First-principles data

Calculations on Ca2VO4 (No. 139) with DFT-r2SCAN yield a least plasma energy over polarisations of 0.44 eV, a ratio of the second-greatest to the greatest of the three principal plasma energies of 1, a share of sunlight that a flat surface absorbs of 74 %, a transmittance of daylight through a film 10 nm thick of 92 %, a plasmonic quality −ε1/ε2 at 633 nm of 0.00 and a reflectance at 633 nm of 11 %.